Calculated properties

- (112̄0)-oriented Sc₂PBi surface [R3̄m], 5.7 Å thick film: r2SCAN+SOC electronic DOS in a window of about ±0.2 eV centered on the Fermi energy 0.725 states/eV per atom
- (100)-oriented Zr₅Sc₄ surface [I4/mmm], 9.5 Å thick film: HSE06 electronic DOS in a window of about ±0.2 eV centered on the Fermi energy 0.975 states/eV per atom